DFT results

r2SCAN run on RbNa2NiO2 (I4/mmm) finished: size of the Na NMR quadrupolar coupling CQ = 6.14 MHz, highest zero-field quadrupole resonance frequency of the Na nuclei = 3.09 MHz, Vzz at the Ni nucleus = 17.8 ×10²¹ V/m², asymmetry parameter of the electric field gradient at Ni = 0.89, size of the Ni NMR quadrupolar coupling CQ = 69.6 MHz, highest zero-field quadrupole resonance frequency of the Ni nuclei = 39.2 MHz
r2SCAN run on HfZrTiNi3PdAs4 (Pm, no. 6) finished: Vzz at the Hf nucleus = -8.76 ×10²¹ V/m², asymmetry parameter of the electric field gradient at Hf = 0.26, size of the Hf NMR quadrupolar coupling CQ = 714 MHz, highest zero-field quadrupole resonance frequency of the Hf nuclei = 152 MHz, Vzz at the Zr nucleus = 5.64 ×10²¹ V/m², asymmetry parameter of the electric field gradient at Zr = 0.79